compound & space group & functional & ΔE$_{f}$ [eV per atom] \\
\hline
S$_{6}$Ta$_{3}$W & R3, #146 & PBEsol & -0.9 \\